First-principles data

Within r²SCAN, an O vacancy (charge +1; the missing O was bonded to 1 In and 3 Zn; nearest metals Zn at 1.7 Å, Zn at 2.3 Å, Zn at 2.4 Å, In at 2.6 Å and Zn at 3.3 Å) in amorphous indium-zinc oxide (1:5 In:Zn) (remark: not checked against measurements; a learned potential made the glass; this form is never the stable one in HSE06) is found to have an overall ESR hyperfine broadening from In, Ga and H nuclei (standard deviation σ) of 11.7 mT, a residual In, Ga and H hyperfine-induced ESR width without the dominant nucleus (SD of the full spectrum about its centre) of 6.0 mT and a participation ratio P of the spin distribution (~150-atom cell, whole cell = 1) of 0.061.
The Zn(Si)–Fe(i) complex in diamond cubic Si (charge 0, spin 2, about Cs symmetry) was studied in HSE, where its N↑ − N↓ summed over all Fe atoms equals 3.16 electrons, its N↑ − N↓ summed over all Si atoms equals 0.77 electrons and its N↑ − N↓ summed over all Zn atoms equals 0.08 electrons.
the gas-phase oxidative addition of NH3 to Ir(Me-amd)(CO)2 to give IrH(Me-amd)(NH2)(CO)2 (Me-amd: N,N'-dimethylacetamidinate) was studied in ωB97X-D3(BJ), where its molar reaction entropy Δ_rS at T = 298 K and p = 1 bar equals -164.9 J/(mol K) and its ΔZPE of reaction equals 3.9 kJ mol⁻¹.
The reaction O-H* + HfCl4 → O-HfCl3* + HCl on amorphous MoO3 with an OH density of 4.1 nm⁻², as a model of native Mo oxide (1.46 nm² cell) was studied in HSE06-D3(BJ)//r2SCAN+rVV10 (remark: r2SCAN+rVV10 missed its lab check on barriers; one patch of a glass that a learned potential made), where its ΔE‡ (from the adsorbed state) equals 0.59 eV and its transition-state energy relative to the separated reactants equals -0.51 eV.
Within HSE06 on r2SCAN geometries, a Zn atom (bonded to 4 O; 3.53 Å from the defect) at an O vacancy holding two H (charge 0; as two H on metals; the missing O was bonded to 2 Ga and 1 Zn; nearest metals Ga at 1.7 Å, Zn at 1.9 Å, Ga at 2.9 Å, Zn at 3.4 Å and Zn at 3.6 Å) in amorphous gallium-zinc oxide (1:5 Ga:Zn) (remark: such values missed their lab check; a learned potential made the glass; includes a lasting rearrangement of the glass) is found to have a ⁶⁷Zn NQCC (C_Q) of -30.4 MHz.
The reaction [C6H15O3Si]* + HfI4 → I* + [C6H15O3Si]HfI3* at a full inhibitor layer of trimethoxy(propyl)silane (bound by Si(nPr)(OMe)3 → SiC6H15O3* + ½ H2; 1.9 per nm²) on bare (0001) face of ruthenium (1.57 nm² cell, gas at 10 Pa) was studied in transition-state theory on optB88-vdW//r2SCAN+rVV10 (remark: not checked against measurements; from a constrained structure, not a true saddle; the top may be a constrained point on the way into the layer; with estimated vibrations), where its common logarithm of the forward reaction rate coefficient (per second, from the adsorbed state) at 250 °C equals 11.4.
Si–vacancy pair on the Zr sublattice in ZrSi2 (Cmcm) was studied in r2SCAN + transition-state theory with r2SCAN vibrations (remark: this method missed its lab check on diffusion in compounds; a lower path may exist), where its log10 of the defect diffusion coefficient along the a axis in cm²/s at 300 °C equals -27.0.
a Ge dangling bond (backed by two Si and one Ge) near the interface of SiO2 on relaxed Si0.5Ge0.5(001) (0.5 Å into the Si0.5Ge0.5 from interface 2, total charge 0, reaction: Ge• + H2 → Ge-H + H) was studied in HISS (remark: one path at one site in one model; the released atom ends up bonded, not free; the same calculation in HSE06 missed its lab check), where its ΔE_IS vs. DB⁰ + H2(g) equals 0.00 eV, its E_TS − E(DB⁰) − E(H2, gas) equals 1.39 eV and its reaction energy from isolated reactants to isolated products equals 1.28 eV.
ring cleavage of surface-bound cyclo[CCH(O)CHCHCH] to give the open-chain species CCHCHCHCHO* on Rh(211) was studied in r2SCAN+rVV10//rev-vdW-DF2 (remark: not checked against measurements; the slab's lower magnetic state isn't used), where its Δ_rE for separately adsorbed species equals -1.01 eV.
an isolated pair of neutral Cu and Nb atoms (lowest electronic state found, relative to the separate atoms) was studied in scalar-relativistic Hartree-Fock (remark: not checked against measurements), where its pair interaction energy at an interatomic distance of 2.2 Å equals 1.033 eV.
Within r²SCAN, the C(N)–O(i) complex in beta-Si3N4 (charge +1, on the N site with 3 Si at 1.73 Å) is found to have an avg. Bader charge (2 N sites, 3.0 Å from defect center) of -2.30 e, an avg. Bader charge (2 N sites, 3.1 Å from defect center) of -2.31 e, a Bader atomic charge at a single N site (distance to defect centre: 3.2 Å) of -2.32 e and an avg. Bader charge (2 Si sites, 3.3 Å from defect center) of 3.08 e.
Ti-doped monoclinic HfO2 (P21/c) with 6.25% of cation sites substituted (clamped to the polar phase's (001) plane at +1% biaxial strain, in its own lowest orientation, one quasi-random Hf30Ti2O64 cell) was studied in GGA-PBEsol (remark: not checked against measurements), where its computed VBM–CBM gap (counting any defect levels) equals 3.01 eV.